First-principles data

## InScLi₂O₄ (I4̄m2)
DFT (r2SCAN) results
average volume per atom: 10.5 Å^3/atom

## InTiSbO6 (P312)
DFT (r2SCAN) results
magnetic moment per atom: 0.00 Bohr magnetons per atom

## (001)-oriented SnTiMg₂As₄ surface (I4̄2m)
r2SCAN+rVV10 results
surface formation energy: 0.76 J/m^2

## (212̄)-oriented Au₄Pd₂ZrHf surface (P2/c)
DFT (r2SCAN) results
surface formation energy: 1.38 J/m^2

## Ni2Zn3Ga (P-3m1)
DFT (r2SCAN) results
G-modulus: 41 GPa
elastic modulus (E): 112 GPa

## K₂NiC₄N₄ (P2₁/c)
r2SCANh results
heat of formation: -0.21 eV per atom

## Hg₄Ti₃B₄ (P3̄m1)
DFT (r2SCAN) results
theoretical VBM–CBM gap: 0.00 eV

## OsRuLaSi₂ (Cmme)
DFT (r2SCAN) results
magnetic moment per atom: 0.00 Bohr magnetons per atom

## WTaCN (Cm)
DFT (r2SCAN) results
average volume per atom: 10.6 Å^3/atom

## Nb₈Ti₄Sc₄C₁₂ON₄ (Cm), spin-paired calculation
DFT (r2SCAN) results
average volume per atom: 11.1 Å^3/atom

## B2 CoSc
DFT (r2SCAN) results
bulk modulus: 101 GPa

## TiCuGe (I4/mmm), (112) surface, slab: large
RPBE results
E_ads(F) from RPBE: -1.22 eV

## (001)-oriented Hf₃Y₅N₈ surface (P4/mmm)
DFT (r2SCAN) results
surface formation energy: 1.28 J/m^2

## NiAs-type MgSe (P63/mmc)
G0W0 with spin-orbit coupling results
theoretical VBM–CBM gap: 4.00 eV
experimental value: MgSe (zinc blende, F-43m): band gap 4.05 eV (300 K)

## ThScYCsTe₂ (P4mm)
DFT (r2SCAN) results
average volume per atom: 32.2 Å^3/atom

## SnIr₂Ca₂ (C2/c)
DFT (PBEsol) results
average volume per atom: 21.9 Å^3/atom